HSE06 run on w-AlN, sulfur-for-nitrogen substitution (S_N), charge 0, spin 1/2, about Cs symmetry, nucleus: Al with 3 N at 1.88 to 1.89 Å and 1 S at 2.31 Å, with the most spin (remark: the isotropic part lacks core polarization) finished: ²⁷Al isotropic hyperfine coupling constant = 225 MHz, ²⁷Al dipolar hyperfine coupling b (A_∥ = a_iso + 2b) = 28.6 MHz